Calculated properties

Task: estimate the r²SCAN shifted to the HSE06 gap result for PtAlTaO6 [No. 102].
Answer: direct absorption onset at α = 1 μm⁻¹ 3.18 eV, computed onset–gap separation (E_onset − E_gap) 0.44 eV, direct absorption onset at α = 10 μm⁻¹ 4.05 eV, direct absorption coefficient at 589 nm 0.00 per μm and limiting efficiency of a 0.5-micrometre-thick solar cell based on the direct absorption spectrum 2.4 %

Task: estimate the r2SCAN result for YbMgCd2 [No. 225].
Answer: CIE 1976 lightness 81, a* coordinate in CIELAB color space -1, CIE b* -1 and C*ab 1

Q: What does r²SCAN + spin-orbit coupling give for BaAg2GeSe3S [P1]?
A: The VB spin splitting is 0.00 meV, the spin-splitting energy ΔE (CB) is 0.00 meV and the spin-splitting coefficient α for conduction electrons is 0.09 eV Å.

Q: What does r2SCAN give for LuInF6 [No. 225]?
A: The average atomic basin volume of lutetium from Bader analysis is 11.9 Å^3, the average atomic basin volume of indium from Bader analysis is 11.1 Å^3 and the average atomic basin volume of fluorine from Bader analysis is 17.3 Å^3.